Computed values

Within HSE06, Tl4Zr3Se8 (R-3m) is found to have a calculated lowest direct bandgap of 0.13 eV.

Au2SiTe3 (Cmc21, no. 36) was studied in r2SCAN+rVV10, where its V/N equals 29.0 Å³ per atom.

Within r2SCAN, Pt6Sn2B (211) (Fm-3m, no. 225) (remark: perhaps lowered by a distortion) is found to have a specific surface energy of 0.70 J/m^2.

BaLa3SbSi3O13 (P21) was studied in r2SCAN, where its net magnetization equals 0.00 Bohr magnetons per atom.

Within optB86b-vdW, Y2SnTe7 (I4/mmm) is found to have an E_f of -0.75 eV per atom.

Mo5Si2N4Te6S2 (P3, no. 143) was studied in HSE06, where its E_f equals -0.64 eV per atom.

Within r2SCAN, In2Ga2Hf5O16 (C2/m, no. 12) is found to have an E_f of -3.03 eV per atom.

Within r2SCAN, Rb4Pt3S5 (0001) (R3c, no. 161) is found to have a specific surface energy of 0.15 J/m^2.